bare Ru(0001) versus amorphous Si3N4 with 4.3 NH2 and 4.3 NH per nm², initial uptake of bis(ethylcyclopentadienyl)ruthenium after the inhibitor benzotriazole (100 Pa; a layer with a one-molecule gap in each cell wherever it stays), precursor at 10 Pa
functional: transition-state theory on optB88-vdW//r²SCAN+rVV10 (no better than guessing on published processes)
remark: r2SCAN+rVV10 missed its lab check on sticking probabilities; first steps on ideal surfaces, not a film's selectivity; one patch of a glass that a learned potential made; the limits are for a further step that takes 1 s or no time; the slab has a lower form; this approach missed its lab check on selectivity; uptake on Ru(0001) may be too high
lower limit of log10 of the uptake rate on Ru(0001) over that on Si3N4 (150 °C): 0.0
upper limit of log10 of the uptake rate on Ru(0001) over that on Si3N4 (150 °C): 22.7